Simulation summary

| formula | case | theory | remark | result |
|---|---|---|---|---|
| α-Al2O3(0001) (hydroxylated, bridging OH: 15.3 nm⁻²) | band of the bend of CH bonded to two C and Ru (mixed with the skeletal bend at CH bonded to two C and Ru; the 5th highest in wavenumber of 7 such; 3 modes per cell) at the reacting site after the step Ru(chd)(CO)3 → Ru(chd)(CO)2* + CO (chd = 1,3-cyclohexadiene), simulation cell of 1.4 nm² | r²SCAN+rVV10 | such values missed their lab check in r2SCAN+rVV10; the product may have lower forms | harmonic vibrational frequency of the band's lowest mode 989 1/cm; highest harmonic frequency in the band 1040 1/cm |
| α-cristobalite SiO2(101) with a single-silanol density of 4.9 nm⁻² | band of the umbrella of CH3 bonded to Si (3 modes per cell) at the reacting site before the step O-SiMe3* + SiCl4 → O-SiCl3* + SiMe3Cl (earlier: SiMe3(NMe2) binds at O-H and loses NMe2 as HNMe2), simulation cell of 1.6 nm² | r²SCAN+rVV10 | such values missed their lab check in r2SCAN+rVV10 | harmonic vibrational frequency of the band's lowest mode 1268 1/cm; highest harmonic frequency in the band 1279 1/cm |
| β-Si3N4(0001) with 6.0 NH2 and 6.0 NH per nm² | band of the Si-N stretch of NH2 bonded to Hf and Si (mixed with the motion of the slab's own bonds; 5 modes per cell) at the reacting site before the step N-HfCl3* + NH3 → N-HfCl2(NH2)* + HCl (earlier: HfCl4 binds at N-H and loses Cl as HCl), 1.5 nm² cell | r²SCAN+rVV10 | such values missed their lab check in r2SCAN+rVV10 | harmonic vibrational frequency of the band's lowest mode 770 1/cm; highest harmonic frequency in the band 841 1/cm; harmonic frequency ω seen with the IR field perpendicular to the surface plane 830 1/cm; harmonic vibrational wavenumber for polarisation in the surface plane 784 1/cm |
| clean 2×1-reconstructed Si(001) surface | band of the antisymmetric Si-Cl stretch of Cl bonded to Si (2 modes per cell) at the reacting site after the step SiHCl3(g) → SiCl3* + H* (at the two atoms of one dimer (bare Ge and bare Ge)), simulation cell of 2.4 nm² | r²SCAN+rVV10 | the product may have lower forms | harmonic vibrational frequency of the band's lowest mode 558 1/cm; highest harmonic frequency in the band 579 1/cm; harmonic frequency ω seen with the IR field perpendicular to the surface plane 558 1/cm; harmonic vibrational wavenumber for polarisation in the surface plane 567 1/cm |